Compound  Space group  Case  experiment  Method  Result
tetragonal rubidium nickel phosphide RbNi₂P₄  #139  (211) face, spin-paired calculation  -  DFT-PBEsol  work function 4.0 eV
trigonal magnesium beryllium nitride MgBe₂N₂  #164  -  -  r²SCAN+rVV10  magnetization M 0.0 μB per atom
Mo3O8  C2/m  -  -  r²SCAN+U  density 4.00 g/cm^3; E_hull (compound itself excluded from the hull) 30 meV/atom
monoclinic thallium titanium fluoride Tl₂TiF₆  #12  -  -  DFT-r2SCAN  density 5.98 g/cm^3; E_hull (compound itself excluded from the hull) 24 meV/atom; cohesive energy (E_coh) 4.55 eV per atom
monoclinic actinium selenide AcSe₂  #14  (112) face  -  r²SCAN+rVV10  surface energy γ 0.8 J m-2
tetragonal Si₂BP  #122  -  -  DFT-HSE06  computed energy band gap 0.9 eV
monoclinic Y₂CuAu₃ intermetallic  #8  -  -  DFT-r2SCAN  magnetization M 0.0 μB per atom
orthorhombic Ag₁₅Ba₁₆Sb₁₅PH  #38  -  -  r²SCANh  mean atomic volume 31 A^3/atom
Na2Sr10Zn12O22(O2)  P1  -  -  DFT-r2SCAN  ΔHf -2.1 eV per atom
chalcopyrite In₀.₅Ga₀.₅As  -  -  In0.5Ga0.5As (alloy): band gap = 0.8 eV (polycrystal, 100 K, direct, n = 5e16 to 2.5e18 cm-3, photoconductivity); In0.5Ga0.5As (alloy, F-43m): band gap = 0.75 eV  r²SCANh  computed Eg (direct) 0.94 eV; computed Eg^SOC 0.84 eV; density 5.50 g/cm^3; E_hull (compound itself excluded from the hull) 10 meV/atom
orthorhombic HfLu₃K₃RbO₇N  #26  -  -  r²SCAN+rVV10  ΔHf -2.8 eV per atom
rhombohedral Ti₃C₂Bi₂  #166  -  -  r²SCAN+D4  mean atomic volume 17 A^3/atom
rhombohedral WZr₁₅O₉N₁₆  #146  -  -  DFT-r2SCAN  modulus of rigidity (G) 99 GPa; E-modulus 256 GPa
triclinic thallium copper technetium bromide Tl₂₃Cu₈TcBr₄₈  #2  -  -  r²SCAN+U+rVV10  bulk modulus B 30 GPa
cubic TiTc₂Al intermetallic  #225  (311) face  -  DFT-r2SCAN  surface energy γ 2.2 J m-2
orthorhombic Bi₅La₃O₈I₄Cl₄  #25  Bi-site Pb  -  the study of a defect (r²SCAN+rVV10, against HSE06's band edges)  mid-gap defect formation energy in the most favourable chemical-potential limit 0.16 eV